First-principles data

[r2SCAN meta-GGA] YPtSn [No. 189]: energy below which phonons contribute half of the electrical resistivity at 77 K = 9.7 meV
[r2SCAN+rVV10] ScAgPo₂ [No. 164]: per-axis rms displacement of Sc atoms from equilibrium at 298 K = 0.117 Å, per-axis rms displacement of Ag atoms from equilibrium at 298 K = 0.164 Å, per-axis rms displacement of Po atoms from equilibrium at 298 K = 0.108 Å
[r2SCAN meta-GGA] Ga₃Al₂P₃S₃ [No. 25]: main Raman peak position = 141 1/cm, percent of the area under the Raman spectrum due to the strongest band = 20, Raman efficiency (strongest line) = 430 ×10⁻⁹ per cm per sr, total Raman scattering efficiency S = 2200 ×10⁻⁹ per cm per sr, mean optical dielectric constant = 6.55
[r2SCAN meta-GGA] SrHgO₂ [No. 166]: ε_∞ = 3.55, ionic contribution to the dielectric constant = 3.32, n = 1.88, birefringence = 0.274, below-bandgap Fresnel reflectance = 0.094, high-frequency polarizability α_∞ = 8.86 Å³ per formula unit